Computed values

HSE06 hybrid DFT predicts that Zn5SeS4 [I-4] has a magnetic moment per atom of 0.00 μB per atom.
HSE06 hybrid DFT predicts that AgCuHgSnTe4 [I-4, No. 82] has a magnetic moment per atom of 0.00 μB per atom.
r2SCAN+rVV10 gives scandium platinum silicide (ScPt2Si) [Cmcm, No. 63] a magnetic moment per atom of 0.00 μB per atom.
r2SCAN meta-GGA predicts that intermetallic Ca6PtAg5 [Cmmm, No. 65] has a magnetic moment per atom of 0.00 μB per atom.
r2SCAN meta-GGA gives intermetallic CaPd2In7 [I4/mmm, No. 139] a magnetic moment per atom of 0.00 μB per atom.
r2SCAN meta-GGA predicts that potassium nickel oxide (K4NiO4) [P42/nmc, No. 137] has a magnetic moment per atom of 0.00 μB per atom.
r2SCAN meta-GGA gives ThPt2Ge2 [P4/nmm] a magnetic moment per atom of 0.00 μB per atom.
r2SCAN+rVV10 predicts that intermetallic CoIn2 [Fddd, No. 70] (remark: the magnetic order is undecided) has a magnetic moment per atom of 0.00 μB per atom.
r2SCAN+rVV10 gives silver cadmium chloride (Ag6CdCl8) [Fm-3m, No. 225] a magnetic moment per atom of 0.00 μB per atom.
r2SCAN meta-GGA gives hafnium manganese germanide (HfMnGe) [Pnma, No. 62] a magnetic moment per atom of 0.00 μB per atom.
r2SCAN meta-GGA predicts that thorium hafnium niobium carbide (ThHfNb2C4) [P2/m, No. 10] has a magnetic moment per atom of 0.00 μB per atom.
r2SCAN meta-GGA predicts that intermetallic BaAg2Sn2 [I4/mmm, No. 139] has a magnetic moment per atom of 0.00 μB per atom.
r2SCAN+U+rVV10 predicts that NiCo3O8 [R-3m] has a magnetic moment per atom of 0.00 μB per atom.
r2SCAN meta-GGA gives intermetallic LaMg3Rh [P21/m, No. 11] a magnetic moment per atom of 0.00 μB per atom.
r2SCAN meta-GGA gives lithium bismuth tantalum oxide (Li60BiTa11O60) [C2/m, No. 12] a magnetic moment per atom of 0.00 μB per atom.
r2SCAN+U gives strontium copper fluoride (SrCu4F12) [Immm, No. 71] a magnetic moment per atom of 0.00 μB per atom.
r2SCAN meta-GGA gives intermetallic MnCo2Ni8 [C2/m, No. 12] a magnetic moment per atom of 1.18 μB per atom.
r2SCAN meta-GGA gives titanium molybdenum germanide (Ti3Mo2Ge3) [P63/mcm, No. 193] a magnetic moment per atom of 0.00 μB per atom.
r2SCAN meta-GGA predicts that platinum zinc boride (Pt3ZnB) [P-62m, No. 189] has a magnetic moment per atom of 0.00 μB per atom.
r2SCAN meta-GGA gives Na2Ni2C12O12·2H2O [P21/c, No. 14] (remark: the magnetic order is undecided) a magnetic moment per atom of 0.06 μB per atom.
r2SCAN meta-GGA predicts that lead platinum oxide (Pb2PtO6) [P42/mnm, No. 136] has a magnetic moment per atom of 0.00 μB per atom.
HSE06+D3 gives (AsSF3)(NSF3)15 [Cm, No. 8] a magnetic moment per atom of 0.00 μB per atom.
r2SCAN meta-GGA gives Sr6BiAl(BO3)6 [R-3, No. 148] a magnetic moment per atom of 0.00 μB per atom.
r2SCAN+rVV10 gives lead terbium copper selenide (PbTbCuSe3) [Pnma, No. 62] (remark: 4f moments left out) a magnetic moment per atom of 0.00 μB per atom.
r2SCAN meta-GGA predicts that CsAgTe3 [C2/c] has a magnetic moment per atom of 0.00 μB per atom.
r2SCAN meta-GGA gives lanthanum copper silicide (LaCu3Si2) [P6/mmm, No. 191] (remark: the magnetic order is undecided) a magnetic moment per atom of 0.03 μB per atom.
r2SCAN+rVV10 predicts that indium aluminum telluride (InAlTe3) [Cc, No. 9] has a magnetic moment per atom of 0.00 μB per atom.
r2SCAN+rVV10 gives rhodium diarsenide [P21/c, No. 14] a magnetic moment per atom of 0.00 μB per atom.
r2SCAN+rVV10 gives intermetallic Sr2Ca2Mg [I4/mmm, No. 139] a magnetic moment per atom of 0.00 μB per atom.
r2SCAN+rVV10 gives Sc(SeO3)Cl [Pnma] a magnetic moment per atom of 0.00 μB per atom.
r2SCAN+U predicts that CoTcSb2O6 [C2/c, No. 15] has a magnetic moment per atom of 0.00 μB per atom.
r2SCAN meta-GGA gives Ag3PO4 [P-43n] a magnetic moment per atom of 0.00 μB per atom.